Computed values

According to HSE06, monoclinic CaPb₂MoO₆ (C2/m) has a calculated smallest direct gap of 2.854 eV.
According to LDA, orthorhombic GaO (Imm2) (+0.5% uniaxial deformation along [010]) has a calculated smallest direct gap of 1.530 eV.
At the LDA level, ScInAl2N4 (P-4m2) (at 7.5 GPa) shows a calculated smallest direct gap of 2.282 eV.
According to HSE06, trigonal Na₂HfF₆ (P3̄1m) has a calculated smallest direct gap of 9.767 eV.